Calculated properties

* Ca2Ta2Ni11Pd (space group #139): N12 calculated band-gap energy 0.00 eV